Within r²SCAN, interstitial H in LaYNi3 in Aem2 is found to have a binding energy (BE) of one additional H atom of 0.48 eV, a ΔV_rel(H_i) of 2.2 Å^3 and a change in total magnetic moment of the cell on adding one H atom of 0.00 Bohr magnetons.
A hydrogen interstitial (Hᵢ) in Pd₃Eu in Pm3̄m was studied in r²SCAN, where its binding energy (BE) of one additional H atom equals 0.45 eV and its ΔV_rel(H_i) equals 3.3 Å^3.
A hydrogen interstitial (Hᵢ) in C14 Al₂Hf in P6₃/mmc was studied in r²SCAN, where its binding energy (BE) of one additional H atom equals -0.40 eV, its ΔV_rel(H_i) equals 3.0 Å^3 and its change in total magnetic moment of the cell on adding one H atom equals 0.00 Bohr magnetons.
Within r²SCAN, a hydrogen interstitial (Hᵢ) in Al₈Ni₄Sc in I4/mmm is found to have a binding energy (BE) of one additional H atom of -0.39 eV, a ΔV_rel(H_i) of 2.1 Å^3 and a change in total magnetic moment of the cell on adding one H atom of 0.00 Bohr magnetons.
Within r²SCAN, a hydrogen interstitial (Hᵢ) in IrNdSi₃ in I4mm (remark: 4f moments left out) is found to have a binding energy (BE) of one additional H atom of -0.58 eV, a ΔV_rel(H_i) of 3.9 Å^3 and a change in total magnetic moment of the cell on adding one H atom of 0.00 Bohr magnetons.
A hydrogen interstitial (Hᵢ) in CuNiHfSi₂ in P4/nmm was studied in r²SCAN, where its binding energy (BE) of one additional H atom equals -0.85 eV, its ΔV_rel(H_i) equals 2.2 Å^3 and its change in total magnetic moment of the cell on adding one H atom equals 0.00 Bohr magnetons.
Within r²SCAN, a hydrogen interstitial (Hᵢ) in MoWB₂ in I4₁md is found to have a binding energy (BE) of one additional H atom of -1.48 eV, a ΔV_rel(H_i) of 3.2 Å^3 and a change in total magnetic moment of the cell on adding one H atom of 0.00 Bohr magnetons.
Within r²SCAN, interstitial H in Pr2ThPt2 in R-3 (remark: 4f moments left out) is found to have a binding energy (BE) of one additional H atom of 0.99 eV, a ΔV_rel(H_i) of -1.5 Å^3 and a change in total magnetic moment of the cell on adding one H atom of 0.00 Bohr magnetons.
A hydrogen interstitial (Hᵢ) in BeOs₂V in Fm3̄m was studied in r²SCAN, where its binding energy (BE) of one additional H atom equals -0.49 eV, its ΔV_rel(H_i) equals 2.8 Å^3 and its change in total magnetic moment of the cell on adding one H atom equals 0.00 Bohr magnetons.
A hydrogen interstitial (Hᵢ) in PtLi₂Si₃ in P6₃/mmc was studied in r²SCAN, where its binding energy (BE) of one additional H atom equals -1.03 eV, its ΔV_rel(H_i) equals 4.2 Å^3 and its change in total magnetic moment of the cell on adding one H atom equals 0.00 Bohr magnetons.
Within r²SCAN, a hydrogen interstitial (Hᵢ) in Mg₃Pr in Fm3̄m (remark: 4f moments left out) is found to have a binding energy (BE) of one additional H atom of 0.21 eV, a ΔV_rel(H_i) of 0.6 Å^3 and a change in total magnetic moment of the cell on adding one H atom of 0.00 Bohr magnetons.
Within r²SCAN, a hydrogen interstitial (Hᵢ) in BeRh₂Si in P4/mmm is found to have a binding energy (BE) of one additional H atom of -1.16 eV, a ΔV_rel(H_i) of 3.6 Å^3 and a change in total magnetic moment of the cell on adding one H atom of 0.00 Bohr magnetons.
Within r²SCAN, a hydrogen interstitial (Hᵢ) in Al₄CoTc in F222 is found to have a binding energy (BE) of one additional H atom of -0.93 eV, a ΔV_rel(H_i) of 3.7 Å^3 and a change in total magnetic moment of the cell on adding one H atom of 1 Bohr magnetons.
A hydrogen interstitial (Hᵢ) in A15 trimolybdenum silicide in Pm3̄n was studied in r²SCAN, where its binding energy (BE) of one additional H atom equals -1.04 eV, its ΔV_rel(H_i) equals 3.5 Å^3 and its change in total magnetic moment of the cell on adding one H atom equals 0.00 Bohr magnetons.
Interstitial H in ScCo4B4 in I41/acd was studied in r²SCAN, where its binding energy (BE) of one additional H atom equals -0.72 eV, its ΔV_rel(H_i) equals -0.4 Å^3 and its change in total magnetic moment of the cell on adding one H atom equals -2.17 Bohr magnetons.
A hydrogen interstitial (Hᵢ) in Al₃BO₆ in Cm was studied in r²SCAN, where its binding energy (BE) of one additional H atom equals -2.23 eV, its ΔV_rel(H_i) equals 0.2 Å^3 and its change in total magnetic moment of the cell on adding one H atom equals 1 Bohr magnetons.
A hydrogen interstitial (Hᵢ) in Al₃ThLa in Cmcm was studied in r²SCAN, where its binding energy (BE) of one additional H atom equals 0.99 eV and its ΔV_rel(H_i) equals 1.3 Å^3.
Within r²SCAN, a hydrogen interstitial (Hᵢ) in Al₆Ru in Cmcm is found to have a binding energy (BE) of one additional H atom of -0.51 eV, a ΔV_rel(H_i) of 1.9 Å^3 and a change in total magnetic moment of the cell on adding one H atom of 0.00 Bohr magnetons.
Within r²SCAN, a hydrogen interstitial (Hᵢ) in Sn₃Ir₆B₂Sb₂ in P6̄2m is found to have a binding energy (BE) of one additional H atom of -0.09 eV, a ΔV_rel(H_i) of 10.2 Å^3 and a change in total magnetic moment of the cell on adding one H atom of 0.00 Bohr magnetons.
A hydrogen interstitial (Hᵢ) in cubic Laves phase lanthanum dialuminide was studied in r²SCAN, where its binding energy (BE) of one additional H atom equals -0.14 eV, its ΔV_rel(H_i) equals 3.7 Å^3 and its change in total magnetic moment of the cell on adding one H atom equals 0.00 Bohr magnetons.
Within r²SCAN, a hydrogen interstitial (Hᵢ) in Ni₅Sc in P6/mmm is found to have a binding energy (BE) of one additional H atom of -0.11 eV, a ΔV_rel(H_i) of 2.8 Å^3 and a change in total magnetic moment of the cell on adding one H atom of -0.43 Bohr magnetons.
A hydrogen interstitial (Hᵢ) in Ni₂MgGd₂ in P4/mbm was studied in r²SCAN, where its binding energy (BE) of one additional H atom equals 0.54 eV, its ΔV_rel(H_i) equals -1.4 Å^3 and its change in total magnetic moment of the cell on adding one H atom equals 0.00 Bohr magnetons.
A hydrogen interstitial (Hᵢ) in PbPd₂Dy₅ in I4/mcm was studied in r²SCAN (remark: 4f moments left out), where its binding energy (BE) of one additional H atom equals 1.23 eV, its ΔV_rel(H_i) equals 0.1 Å^3 and its change in total magnetic moment of the cell on adding one H atom equals 0.00 Bohr magnetons.
A hydrogen interstitial (Hᵢ) in Al₄UTh in F4̄3m was studied in r²SCAN, where its binding energy (BE) of one additional H atom equals -0.17 eV, its ΔV_rel(H_i) equals 2.7 Å^3 and its change in total magnetic moment of the cell on adding one H atom equals -0.61 Bohr magnetons.